First-principles data

ordered Rb₂Al₀.₅In₂.₅ (#107) by MACE-MPA-0 (machine-learned potential) (remark: doubtful: the cell and its end members may not have kept one structure) → energy of mixing from Rb2In3 and Rb2Al3 in the I4/mmm structure 20.87 meV/atom